We ran r2SCAN meta-GGA on VCu2 in P6/mmm and found that its mean atomic volume is 12.2 Å3/atom.